adsorbate-free Ir(111), I atom (bonded to H, and to Ir of the surface) of intact adsorbed HI, at a coverage of 0.98/nm²
functional: RPBE ΔSCF on r²SCAN+rVV10 geometries
remark: its lab check passed, but had no case like this; at best metastable, as a reacted form is lower
BE(I 3d5/2) relative to the Fermi edge with single-line experimental calibration: 620.72 eV